Al grown pseudomorphically on Rh(110) by PBEsol (remark: the same calculation in r2SCAN+rVV10 missed its lab check on wetting) => formation energy per atom of monolayer 1 relative to the unstrained bulk metal (negative = wetting) -2.12 eV, ΔE per atom for adding monolayer 2 from unstrained bulk metal -0.14 eV, ΔE per atom for adding monolayer 3 from unstrained bulk metal -0.17 eV, areal energy cost of depositing the first monolayer from the bulk metal (negative if favorable) -3.36 J/m2, adsorption energy per atom of the first monolayer, free-atom reference (positive = exothermic) 5.93 eV, energy cost per atom of placing the first monolayer in the second layer, with the substrate's top layer above it 0.23 eV
Al grown pseudomorphically on Ag(100) by RPBE (remark: the same calculation in r2SCAN+rVV10 missed its lab check on wetting) => formation energy per atom of monolayer 1 relative to the unstrained bulk metal (negative = wetting) 0.24 eV, ΔE per atom for adding monolayer 2 from unstrained bulk metal -0.12 eV, ΔE per atom for adding monolayer 3 from unstrained bulk metal 0.05 eV, areal energy cost of depositing the first monolayer from the bulk metal (negative if favorable) 0.43 J/m2, adsorption energy per atom of the first monolayer, free-atom reference (positive = exothermic) 2.92 eV, energy cost per atom of placing the first monolayer in the second layer, with the substrate's top layer above it -0.42 eV
Ag grown pseudomorphically on Pt(111) by RPBE (remark: the same calculation in r2SCAN+rVV10 missed its lab check on wetting) => formation energy per atom of monolayer 1 relative to the unstrained bulk metal (negative = wetting) -0.25 eV, ΔE per atom for adding monolayer 2 from unstrained bulk metal 0.00 eV, ΔE per atom for adding monolayer 3 from unstrained bulk metal 0.06 eV, areal energy cost of depositing the first monolayer from the bulk metal (negative if favorable) -0.59 J/m2, adsorption energy per atom of the first monolayer, free-atom reference (positive = exothermic) 2.27 eV, energy cost per atom of placing the first monolayer in the second layer, with the substrate's top layer above it 0.09 eV
W grown pseudomorphically on Au(111) by r2SCAN+rVV10 (remark: this method missed its lab check on wetting) => formation energy per atom of monolayer 1 relative to the unstrained bulk metal (negative = wetting) 1.95 eV, ΔE per atom for adding monolayer 2 from unstrained bulk metal -0.05 eV, ΔE per atom for adding monolayer 3 from unstrained bulk metal 0.46 eV, areal energy cost of depositing the first monolayer from the bulk metal (negative if favorable) 4.29 J/m2, adsorption energy per atom of the first monolayer, free-atom reference (positive = exothermic) 6.40 eV, energy cost per atom of placing the first monolayer in the second layer, with the substrate's top layer above it -0.78 eV
Al grown pseudomorphically on V(100) by r2SCAN+rVV10 (remark: this method missed its lab check on wetting; the slab's magnetism may be an artefact) => formation energy per atom of monolayer 1 relative to the unstrained bulk metal (negative = wetting) -1.17 eV, ΔE per atom for adding monolayer 2 from unstrained bulk metal 0.15 eV, ΔE per atom for adding monolayer 3 from unstrained bulk metal -0.02 eV, areal energy cost of depositing the first monolayer from the bulk metal (negative if favorable) -2.11 J/m2, adsorption energy per atom of the first monolayer, free-atom reference (positive = exothermic) 4.90 eV, energy cost per atom of placing the first monolayer in the second layer, with the substrate's top layer above it 0.75 eV
pseudomorphic Pt on Ta(110) by r2SCAN+rVV10 (remark: this method missed its lab check on wetting) => formation energy per atom of monolayer 1 relative to the unstrained bulk metal (negative = wetting) -1.32 eV, ΔE per atom for adding monolayer 2 from unstrained bulk metal 0.40 eV, ΔE per atom for adding monolayer 3 from unstrained bulk metal 0.24 eV, areal energy cost of depositing the first monolayer from the bulk metal (negative if favorable) -2.75 J/m2, adsorption energy per atom of the first monolayer, free-atom reference (positive = exothermic) 7.43 eV, energy cost per atom of placing the first monolayer in the second layer, with the substrate's top layer above it 0.66 eV
Ta grown pseudomorphically on Re(0001) by r2SCAN+rVV10 (remark: this method missed its lab check on wetting) => formation energy per atom of monolayer 1 relative to the unstrained bulk metal (negative = wetting) 0.18 eV, ΔE per atom for adding monolayer 2 from unstrained bulk metal 0.25 eV, ΔE per atom for adding monolayer 3 from unstrained bulk metal 0.30 eV, areal energy cost of depositing the first monolayer from the bulk metal (negative if favorable) 0.43 J/m2, adsorption energy per atom of the first monolayer, free-atom reference (positive = exothermic) 8.13 eV, energy cost per atom of placing the first monolayer in the second layer, with the substrate's top layer above it 0.19 eV
Ag grown pseudomorphically on Ir(110) by r2SCAN+rVV10 (remark: this method missed its lab check on wetting) => formation energy per atom of monolayer 1 relative to the unstrained bulk metal (negative = wetting) -0.61 eV, ΔE per atom for adding monolayer 2 from unstrained bulk metal -0.04 eV, ΔE per atom for adding monolayer 3 from unstrained bulk metal 0.00 eV, areal energy cost of depositing the first monolayer from the bulk metal (negative if favorable) -0.94 J/m2, adsorption energy per atom of the first monolayer, free-atom reference (positive = exothermic) 3.78 eV, energy cost per atom of placing the first monolayer in the second layer, with the substrate's top layer above it 1.98 eV